Computed values

Vac_O-Si_La in hexagonal La2O3 (charge +2, spin 1/2, on the O site with 6 La at a mean 2.73 Å, about Cs symmetry, nucleus: La with 7 O at 2.38 to 2.75 Å, 6.13 Å from the atom with the most spin) was studied in HSE06 (remark: the isotropic part lacks core polarization), where its principal ¹³⁹La hyperfine coupling of smallest magnitude equals 12.5 MHz, its principal ¹³⁹La hyperfine coupling of second-largest magnitude equals 12.5 MHz and its largest-magnitude principal value of the ¹³⁹La hyperfine tensor equals 13.2 MHz.

Within HSE06, Si_Hf-La_Hf in zircon-type HfSiO4 (charge -2, spin 1/2, about C1 symmetry, nucleus: La with 8 O at 2.29 to 2.46 Å, part of the defect, 3.29 Å from the atom with the most spin) (remark: the isotropic part lacks core polarization) is found to have a principal ¹³⁹La hyperfine coupling of smallest magnitude of 4.78 MHz, a principal ¹³⁹La hyperfine coupling of second-largest magnitude of 5.31 MHz and a largest-magnitude principal value of the ¹³⁹La hyperfine tensor of 7.37 MHz.

W_Hf-La_Hf in monoclinic HfO2 (space group P21/c, no. 14) (charge -2, spin 3/2, about C1 symmetry, nucleus: La with 7 O at 2.24 to 2.48 Å, part of the defect, 3.83 Å from the atom with the most spin) was studied in HSE06 (remark: hardly checked against measurements for such a metal; the isotropic part lacks core polarization), where its principal ¹³⁹La hyperfine coupling of smallest magnitude equals 2.67 MHz, its principal ¹³⁹La hyperfine coupling of second-largest magnitude equals 3.56 MHz and its largest-magnitude principal value of the ¹³⁹La hyperfine tensor equals 4.15 MHz.

Vac_O-La_Al in alpha-Al2O3 (space group R-3c, no. 167) (charge -1, spin 1/2, about C1 symmetry, nucleus: La with 9 O at 2.21 to 3.03 Å, part of the defect and with the most spin) was studied in HSE06 (remark: hardly checked against measurements for such a metal; the orbital term is left out, and may be large; the isotropic part lacks core polarization), where its principal ¹³⁹La hyperfine coupling of smallest magnitude equals -15.8 MHz, its principal ¹³⁹La hyperfine coupling of second-largest magnitude equals 41.4 MHz and its largest-magnitude principal value of the ¹³⁹La hyperfine tensor equals -64.3 MHz.